First-principles data

Substitutional Ge on the In site in cubic In2 La6 N1 O1 (Fm-3m) (site fraction 1/8) was studied in r2SCAN, where its lattice constant a equals 10.19 Å, its mean distance from the doped site to its 12 nearest neighbours equals 3.556 Å and its change in volume per atom equals -0.865 %.
Within rVV10, SnTe2 (C2/m) is found to have a lattice constant a of 7.710 Å, a lattice constant b of 4.454 Å and a lattice constant c of 5.735 Å.
Substitutional In on the Zn site in trigonal Pd1 Y1 Zn1 (P31m) (site fraction 1/9) was studied in r2SCAN, where its lattice constant a equals 7.323 Å, its lattice constant c equals 3.832 Å, its mean distance from the doped site to its 4 nearest neighbours equals 2.803 Å and its change in volume per atom equals 1.289 %.
Within r2SCAN, tetragonal Mn1 Ta2 (I4/mmm) is found to have a lattice constant a of 3.090 Å and a lattice constant c of 9.739 Å.
Substitutional Ta on the Y site in monoclinic yttrium vanadate (YVO₄) (C2/c) (site fraction 1/4) was studied in r2SCAN, where its lattice constant a equals 7.006 Å, its lattice constant b equals 10.96 Å, its lattice constant c equals 4.959 Å, its mean distance from the doped site to its 8 nearest neighbours equals 2.142 Å and its change in volume per atom equals -4.468 %.
Substitutional F on the O site in rhombohedral O2 Rb1 Yb1 (R-3m) (site fraction 1/14) was studied in r2SCAN, where its lattice constant a equals 3.445 Å, its lattice constant c equals 19.41 Å, its mean distance from the doped site to its 3 nearest neighbours equals 2.483 Å and its change in volume per atom equals 1.049 %.
Substitutional Fe on the Ge site in rhombohedral As2 Ge1 Te4 (R-3m) (14.3% Fe substitution) was studied in r2SCAN+rVV10, where its lattice constant a equals 4.086 Å, its lattice constant c equals 40.13 Å, its mean distance from the doped site to its 6 nearest neighbours equals 2.819 Å and its change in volume per atom equals -0.360 %.
Within r2SCAN, monoclinic Ga3 Sr2 (C2/c) is found to have a lattice constant a of 4.778 Å, a lattice constant b of 26.94 Å and a lattice constant c of 4.332 Å.
Within r2SCAN, orthorhombic Fe1 Ir4 Ru1 (Pmmm) is found to have a lattice constant a of 2.699 Å, a lattice constant b of 3.796 Å and a lattice constant c of 8.071 Å.
Substitutional Zr on the vanadium site (next to 3 Ge and 7 Si) in orthorhombic Ge3 Mo2 Si5 V2 (Amm2) (site fraction 1/6) was studied in r2SCAN, where its lattice constant a equals 9.170 Å, its lattice constant b equals 4.580 Å, its lattice constant c equals 7.988 Å, its mean distance from the doped site to its 10 nearest neighbours equals 2.716 Å and its change in volume per atom equals 2.379 %.
rhombohedral Bi1 Br6 In1 Tl2 (R3) was studied in r2SCAN, where its lattice constant a equals 8.124 Å and its lattice constant c equals 20.63 Å.
Substitutional C on the N site in cubic Mg4 N4 V1 (P-43m) (12.5% C substitution) was studied in PBEsol, where its lattice constant a equals 4.789 Å, its mean distance from the doped site to its 5 nearest neighbours equals 2.167 Å and its change in volume per atom equals 0.747 %.